With HSE06, we obtain for Ga₂SSe₂ (No. 109) a theoretical band-gap energy of 2.82 eV.

With r2SCAN, we obtain for InIr₂Ta (No. 139) a theoretical band-gap energy of 0.00 eV.

With HSE06, we obtain for PdKCsSi₂ (No. 187) a theoretical band-gap energy of 0.98 eV.

Calculations on SnHfS₄ (No. 156) with evGW0@r2SCAN yield a theoretical band-gap energy of 2.33 eV.

With TM, we obtain for In₂BiSbTe₆ (No. 6) (-3% biaxial strain in the (001) plane) a theoretical band-gap energy of 0.00 eV.

With r2SCAN0, we obtain for MgHgSe₂ (No. 26) a theoretical band-gap energy of 2.46 eV.

With HISS, we obtain for RbIBrCl (R3m) a theoretical band-gap energy of 3.42 eV.

Calculations on AlPtSr₂ (No. 160) (+2% uniaxial strain along [11-20], other dimensions held) with rev-vdW-DF2 yield a theoretical band-gap energy of 0.00 eV.